First-principles data

compound; space group; theory; remark; energy relative to the composition-weighted average of Hf3MnN and Hf3VN in their Cmcm forms [meV/atom]
Hf6MnVN2; Amm2; r2SCAN meta-GGA; doubtful: the cell and its end members may not have kept one structure; -72.23